According to r2SCAN+rVV10, Hf2PtPd in P4/mmm, #123 has a theoretical band-gap energy of 0.0 eV.